## V_O near the interface of orthorhombic HfO₂ with its (100) face on amorphous SiO₂, distance into orthorhombic HfO₂ from interface 1: 1.8 Å, site with 3 Hf bonds
HSE06 hybrid DFT results
remark: one site in one model; a metastable level; the defect moves or rebonds away from this site; this method missed its lab check
transition level above valence band of orthorhombic HfO2 (+2/+1): 5.98 eV
transition level below conduction band of orthorhombic HfO2 (+2/+1): 0.05 eV
transition level above valence band of amorphous SiO2 (+2/+1): 6.55 eV
transition level below conduction band of amorphous SiO2 (+2/+1): 0.93 eV
transition level above valence band of orthorhombic HfO2 (+2/-2): 4.98 eV